Simulation summary

| compound | case | method | remark | result |
|---|---|---|---|---|
| SnSe₂-supported ZrSSe layer (Se-Zr-S bottom to top) in AbC AbC registry | stacking sequence read from the bottom up, capital letters denote anions, lattice-matched by strain | r2SCAN+rVV10 | not checked against measurements | top of the valence band at 0.24 of the distance from Γ to M referred to the vacuum level above -6.160 eV; VBM weight on layer 1 from the bottom 99 %; VBM weight on layer 2 from the bottom 1 %; EC(M) − E_vac,top -5.190 eV; CBM weight on layer 1 from the bottom 43 %; CBM weight on layer 2 from the bottom 57 % |
| monolayer of SnS-type PbGeS₂ whose upper sublayer holds Ge and S and whose lower sublayer holds Pb and S | optimized after seeding polar displacements | r²SCAN | not checked against measurements | absolute VBM position (referenced to the vacuum above) -5.550 eV; EC − E_vac,top -3.955 eV |
| monolayer boron phosphide on a polar monolayer of α-In2Se3-type Ga2S3 | 2×2 on √3×√3 cells, rotated by 30°, the polar layer strained to fit, the polar layer's dipole towards boron phosphide, which lies on its fourfold side | HSE06 on r2SCAN+rVV10 geometries | not checked against measurements | E_VBM referred to the vacuum level above, at K after zone folding into the supercell BZ -5.452 eV; VBM weight on layer 1 from the bottom 2 %; VBM weight on layer 2 from the bottom 98 %; conduction band minimum relative to the vacuum above (at K in the supercell's folded zone) -4.119 eV; CBM weight on layer 1 from the bottom 2 %; CBM weight on layer 2 from the bottom 98 % |
| a bilayer of GaSe-type GaInS2 (S-In-Ga-S from the bottom) on PtSe2 in AbC BaaB stacking | sites lettered from the bottom, anions in capitals, strained to a common lattice | rev-vdW-DF2 with spin-orbit coupling | not checked against measurements | valence band maximum with respect to the top-side vacuum level, at 0.28 of the Γ→K distance -5.348 eV; VBM weight on layer 1 from the bottom 85 %; VBM weight on layer 2 from the bottom 15 %; conduction band minimum at Γ relative to the top vacuum level -4.391 eV; CBM weight on layer 1 from the bottom 7 %; CBM weight on layer 2 from the bottom 93 % |